Relaxed structures from a DFT study of these cases:
- an O vacancy with added OH near the interface of nitrided SiO2 on the polar faces of 4H-SiC
- an O vacancy near the interface of nitrided SiO2 on the polar faces of 4H-SiC

They can include metastable forms and reference structures, such as a clean host or a free molecule. Learned potentials proposed many of the starting structures, and made any amorphous part.

A periodic cell (C83H4N13O62Si122, charge -1), relaxed in HSE06:
284
Lattice="11.0972 0 0 -0.4268 11.089 0 -0.4669 -0.38 26.8402" pbc="T T T"
C 7.999 0.708 0.549
C 2.042 2.064 0.73
C 3.298 7.297 0.701
C 0.213 7.947 0.686
C 10.14 2.94 0.817
C 6.343 6.523 0.765
N 5.016 1.383 0.946
C 1.227 5.064 0.886
N 8.383 8.792 0.906
N 5.414 9.573 0.888
N 10.554 10.974 0.916
N 7.105 3.615 0.989
N 4.204 4.29 0.996
N 9.258 5.828 1.024
N 2.46 10.254 0.961
Si 9.738 1.137 1.324
Si 5.035 7.861 1.304
Si 2 8.555 1.344
Si 10.055 9.292 1.311
Si 7.113 10.015 1.271
Si 1.587 0.329 1.379
Si 6.692 1.908 1.365
Si 3.77 2.595 1.385
Si 0.776 3.336 1.442
Si 8.786 4.141 1.448
Si 2.956 5.523 1.445
Si 8.055 7.082 1.418
Si 4.148 10.764 1.384
Si 5.852 4.784 1.456
Si -0.151 6.254 1.482
C 9.691 1.141 3.224
C 5 7.783 3.212
C 1.999 8.505 3.238
C 10.134 9.246 3.22
C 7.137 10.039 3.196
C 1.586 0.387 3.263
C 6.719 1.865 3.253
C 3.721 2.6 3.274
C 0.755 3.342 3.305
C 8.84 4.096 3.311
C 5.864 4.838 3.317
C 2.891 5.575 3.308
C -0.112 6.297 3.329
C 7.985 7.066 3.289
C 4.15 10.742 3.265
Si 6.285 0.15 3.891
Si 3.295 0.879 3.905
Si 0.307 1.613 3.897
Si 8.415 2.361 3.901
Si 5.435 3.099 3.911
Si 2.462 3.839 3.925
Si 10.555 4.57 3.933
Si 7.565 5.338 3.934
Si 4.591 6.074 3.92
Si 1.598 6.797 3.921
Si 9.696 7.547 3.916
Si 6.706 8.308 3.872
Si 3.716 9.015 3.877
Si 0.729 9.747 3.885
Si 8.846 10.495 3.857
C 6.282 0.15 5.786
C 3.297 0.886 5.793
C 0.307 1.619 5.782
C 8.419 2.363 5.787
C 5.439 3.106 5.793
C 2.454 3.848 5.802
C 10.556 4.582 5.806
C 7.564 5.338 5.808
C 4.587 6.077 5.8
C 1.593 6.804 5.805
C 9.693 7.55 5.797
C 6.701 8.296 5.775
C 3.716 9.016 5.778
C 0.733 9.748 5.777
C 8.842 10.492 5.758
Si 1.588 0.383 6.404
Si 9.696 1.122 6.399
Si 6.713 1.873 6.423
Si 3.734 2.614 6.416
Si 0.742 3.348 6.414
Si 8.839 4.098 6.411
Si 5.858 4.838 6.428
Si 2.882 5.577 6.422
Si -0.123 6.318 6.417
Si 7.984 7.064 6.426
Si 5 7.799 6.426
Si 2.013 8.527 6.431
Si 10.123 9.271 6.418
Si 7.135 10.012 6.413
Si 4.147 10.741 6.419
C 1.591 0.381 8.277
C 9.695 1.121 8.27
C 6.71 1.88 8.304
C 3.737 2.622 8.287
C 0.741 3.354 8.288
C 8.832 4.108 8.274
C 5.852 4.841 8.309
C 2.883 5.581 8.295
C -0.13 6.327 8.288
C 7.986 7.063 8.313
C 4.997 7.797 8.312
C 2.01 8.529 8.323
C 10.123 9.277 8.304
C 7.132 10.011 8.3
C 4.145 10.742 8.308
Si -0.11 -0.089 8.937
Si 7.991 0.647 8.937
Si 4.998 1.383 8.938
Si 2.039 2.096 8.888
Si 10.095 2.857 8.866
Si 7.137 3.614 8.937
Si 1.168 5.115 8.892
Si 9.271 5.822 8.94
Si 6.276 6.566 8.949
Si 8.417 8.792 8.947
Si 4.149 4.345 8.951
Si 3.293 7.298 8.962
Si 0.295 8.04 8.957
Si 5.427 9.515 8.954
Si 2.436 10.254 8.961
C 2.047 2.089 10.743
C 10.086 2.86 10.705
C 1.168 5.131 10.746
C -0.103 -0.077 10.828
C 7.992 0.658 10.821
C 4.989 1.386 10.817
C 7.141 3.627 10.817
C 9.272 5.82 10.834
C 6.277 6.57 10.838
C 8.418 8.803 10.834
C 4.149 4.351 10.852
C 3.284 7.293 10.863
C 0.282 8.039 10.859
C 5.422 9.509 10.851
C 2.43 10.251 10.866
Si 0.731 3.356 11.139
Si 9.712 1.172 11.436
Si 6.701 1.903 11.428
Si 7.994 7.07 11.44
Si 1.592 0.416 11.505
Si 3.707 2.62 11.46
Si 8.865 4.075 11.46
Si 5.87 4.845 11.478
Si 2.846 5.562 11.491
Si -0.122 6.298 11.491
Si 4.991 7.778 11.499
Si 1.987 8.518 11.491
Si 10.121 9.308 11.482
Si 7.13 10.032 11.47
Si 4.148 10.753 11.472
C 0.73 3.355 12.861
C 9.743 1.196 13.295
C 6.655 1.921 13.253
C 7.998 7.084 13.302
C 3.682 2.64 13.362
C 8.895 4.056 13.365
C 5.904 4.862 13.384
C 2.823 5.526 13.423
C -0.132 6.276 13.438
C 4.972 7.753 13.415
C 1.97 8.508 13.373
C 10.115 9.34 13.385
C 7.125 10.052 13.354
C 4.148 10.739 13.361
C 1.598 0.441 13.489
Si 0.346 1.858 13.873
Si 2.203 3.757 13.876
Si -0.393 4.4 13.883
Si 7.669 5.345 13.919
Si 3.686 9.013 13.934
Si 6.278 0.23 13.953
Si 3.344 0.916 14.006
Si 8.366 2.311 14.037
Si 5.425 3.151 13.971
Si 4.553 5.991 14.05
Si 9.675 7.614 13.953
Si 6.707 8.306 13.972
Si 8.823 10.618 13.965
Si 1.562 6.754 14.076
Si 0.716 9.768 14.067
C 0.722 3.319 15.17
O 7.943 5.479 15.54
H 6.712 8.288 15.452
O 9.087 -0.213 15.579
N 6.357 0.563 15.649
O 3.656 1.011 15.625
O 3.473 8.953 15.556
N 5.369 3.161 15.734
O 4.537 5.719 15.691
N 9.49 7.811 15.666
N 0.729 9.447 15.814
N 1.618 6.812 15.856
Si 8.037 0.943 16.258
Si 5.088 1.512 16.269
H 0.713 3.284 16.259
Si 2.116 8.454 16.289
Si 8.965 6.364 16.428
H 8.966 2.94 16.56
Si 4.996 4.529 16.722
O 10.329 5.47 16.69
Si -0.635 8.812 16.696
O 8.679 2.22 17.12
Si 0.587 6.276 17.16
O 7.658 0.169 17.682
O 6.101 5.207 17.706
O 0.013 7.699 17.706
O 3.911 3.953 17.831
O 8.198 6.801 17.754
O 2.566 8.443 17.822
O 4.918 1.554 17.888
O 9.779 9.702 17.854
Si 6.867 6.35 18.538
O 1.129 5.66 18.587
Si 3.989 2.594 18.728
O 0.29 0.659 18.836
O 5.951 7.658 18.788
O 2.514 1.974 18.932
Si 7.564 0.243 19.246
Si 9.995 10.502 19.229
Si 2.431 8.837 19.366
O 2.082 10.414 19.412
Si 1.728 0.738 19.568
O 5.967 10.269 19.654
O 9.005 -0.206 19.827
O 7.442 5.762 19.921
Si 5.475 8.751 19.884
O 7.377 1.696 19.976
Si 0.655 6.361 20.01
O 3.876 8.669 20.048
O 10.125 6.167 20.128
O 1.364 7.833 20.075
O 4.568 2.782 20.22
O -0.378 9.841 20.571
Si 8.794 5.448 20.742
O 8.926 3.822 20.815
O 1.426 0.887 21.171
Si 7.894 2.623 21.205
O 6.096 8.283 21.301
O 1.189 5.656 21.379
Si 5.126 2.588 21.714
O 6.554 3.338 21.803
Si 0.21 10.703 21.828
O 5.443 1.056 22.163
O 8.552 6.047 22.221
O 7.668 10.242 22.161
O 8.57 1.723 22.38
Si 6.602 9.113 22.572
O 10.529 0.065 22.784
O 4.028 3.111 22.767
O 1.263 9.936 22.8
Si 8.951 0.26 22.948
Si 1.3 5.763 22.979
O 5.378 9.828 23.339
O 1.852 4.35 23.504
Si 7.73 6.521 23.505
O 2.341 6.901 23.451
O 7.324 8.069 23.528
Si 5.303 0.248 23.555
O 6.399 5.619 23.7
O -0.079 6.096 23.745
O 3.741 0.21 23.881
Si 3.195 3.648 24.026
Si 2.048 10.357 24.155
O 8.581 0.007 24.527
O 4.59 7.292 24.66
O 6.134 0.915 24.799
O 4.178 4.671 24.799
Si 5.288 5.838 24.838
O 8.65 6.447 24.812
Si 2.999 7.512 24.782
O 2.575 9.044 24.91
O 1.537 0.123 25.148
O 2.648 2.531 25.061
Si 10.15 6.025 25.107
O -0.038 2.135 25.232
O 8.305 2.361 25.348
Si 7.608 0.873 25.5
O 10.038 4.449 25.497
Si 1.443 1.644 25.693
Si 9.761 2.896 25.84
O 2.556 6.721 26.137
O -0.294 7.138 26.133
O 6.099 5.874 26.226
H 0.803 4.688 26.638
